Calculated properties

When orthorhombic LiSc$_{3}$C$_{4}$ (Immm) is calculated with DFT (r2SCAN), the net moment is 0.0 μB per atom.